Computed values

| Compound | Symmetry | Method | Heat of formation [eV per atom] |
|---|---|---|---|
| cubic perovskite NbSrO3 | Pm-3m | r²SCAN+rVV10 | -3.15 |
| LaBi6RuO8(NO3)8 | Cm | r²SCAN+rVV10 | -0.84 |